Calculated properties

beta-Ga2O3, Sr_Ga defect, gallium site having 6 oxygen neighbours, mean distance 2.00 Å, excess of spin-up over spin-down worth 2 μB at charge +1 and 1 μB at charge 0, charge 0 relaxed to a metastable form
functional: r2SCAN meta-GGA
remark: the same atoms are lower as another defect; one charge would lose its carrier to a band; from an extrapolated curve; such values missed their lab check
Franck–Condon energy E_FC in final charge state +1, from the ground-state geometry of initial charge state 0: 0.51 eV
S (q = +1, from the q = 0 geometry): 12

baddeleyite (ZrO2), Sb_Zr defect, net spin moment: 1 μB for charge 0, 0 μB for charge -1
functional: r2SCAN meta-GGA
remark: one charge is never the lowest (negative U); such values missed their lab check
Franck–Condon energy E_FC in final charge state 0, from the ground-state geometry of initial charge state -1: 1.01 eV
S (q = 0, from the q = -1 geometry): 21
ħω_eff, charge state q = 0, along the 0/-1 configuration coordinate: 40 meV
Franck–Condon energy E_FC in final charge state -1, from the ground-state geometry of initial charge state 0: 1.05 eV
S (q = -1, from the q = 0 geometry): 23
ħω_eff, charge state q = -1, along the 0/-1 configuration coordinate: 39 meV